DFT results

[PET-OMat-S+D3(BJ) (machine-learned potential)] Ga8P3As4Sb (Pm, monoclinic), neutral P-on-As antisite (P_As) (site 3 of 4), 32-atom supercell, referenced to the pure elements: formation energy = -0.19 eV
[PET-OMat-S (machine-learned potential)] Pt3TiSi6 (P3m1, trigonal), neutral Pt vacancy (V_Pt) (site 1 of 3), 30-atom supercell, referenced to the pure elements: formation energy = 2.09 eV
[DFT-LDA] Ga3Cr (P4_2/mnm, tetragonal), neutral Ga vacancy (V_Ga) (2-fold site), Ga-rich limit, 32-atom supercell (remark: doubtful: it includes the strain energy of another functional's geometry): formation energy = 2.51 eV
[DFT-LDA] InPd3Ba2 (R-3m, rhombohedral), neutral Pd vacancy (V_Pd), 24-atom supercell, referenced to the pure elements (remark: doubtful: it includes the strain energy of another functional's geometry): formation energy = 1.28 eV